DFT results

With DD-PBE0 on HSE06 geometries, we obtain for a Fe dopant on a Ga site in GaN (charge -1, spin 2, about Cs symmetry, nucleus: Fe with 4 N at 2.03 to 2.06 Å, part of the defect and with the most spin) a N↑ − N↓ in the atom's Voronoi cell of 3.599 electrons.
Calculations on an Au dopant on a Hf site in monoclinic HfO2 (space group P21/c) (charge +2, spin 1/2, about C1 symmetry, nucleus: Au with 6 O at 1.96 to 2.07 Å, part of the defect, 2.86 Å from the atom with the most spin) with r2SCAN on HSE06 geometries yield a N↑ − N↓ in the atom's Voronoi cell of -0.002 electrons.
With PBEsol on HSE06 geometries, we obtain for a native Si interstitial in β-Si3N4 (space group P63/m) (charge -3, spin 1/2, about C3h symmetry, nucleus: Si with 4 N at 1.81 to 1.94 Å and 1 Si at 2.34 Å, 2.34 Å from the atom with the most spin, mean of 3 alike) a N↑ − N↓ in the atom's Voronoi cell of 0.000 electrons.
Calculations on an Al dopant on a Si site in alpha-quartz SiO2 (charge +1, spin 1, about C2 symmetry, nucleus: Si with 4 O at 1.59 to 1.69 Å, 1.69 Å from the atom with the most spin, mean of 2 alike) with DD-PBE0 on HSE06 geometries (remark: HSE06, which gave the structure, may spread the hole too far) yield a N↑ − N↓ in the atom's Voronoi cell of -0.013 electrons.
Calculations on a N dopant on an O site in rutile SnO2 (space group P42/mnm) (charge +3, spin 1, about C1 symmetry, nucleus: Sn with 6 O at 1.98 to 2.31 Å, 2.99 Å from the atom with the most spin) with PBEsol on HSE06 geometries (remark: this charge is never the stable one) yield a N↑ − N↓ in the atom's Voronoi cell of 0.016 electrons.
With r2SCAN on HSE06 geometries, we obtain for a pair made of a Ti dopant on a Si site and a vacant C site in 4H-SiC (space group P63mc) (4H polytype, charge -1, spin 1/2, on the hexagonal site of C and the quasi-cubic site of Si, about Cs symmetry, nucleus: Si with 3 C at 1.90 to 1.91 Å and 1 Ti at 2.63 Å, 2.63 Å from the atom with the most spin) a N↑ − N↓ in the atom's Voronoi cell of 0.014 electrons.
With r2SCAN on HSE06 geometries, we obtain for a pair made of a substitutional Al dopant and a substitutional Au dopant in Si (charge -1, spin 1/2, about Cs symmetry, nucleus: Si with 4 Si at 2.36 Å, 3.82 Å from the atom with the most spin, mean of 2 alike) a N↑ − N↓ in the atom's Voronoi cell of 0.032 electrons.
With r2SCAN on HSE06 geometries, we obtain for a pair made of a C dopant on a Si site and a vacant Si site in zinc-blende SiGe (space group F-43m) (an ordered alloy, charge +1, spin 1/2, about Cs symmetry, nucleus: C with 4 Ge at 2.07 to 2.09 Å, part of the defect, 2.07 Å from the atom with the most spin) (remark: sensitive to the k-mesh) a N↑ − N↓ in the atom's Voronoi cell of 0.059 electrons.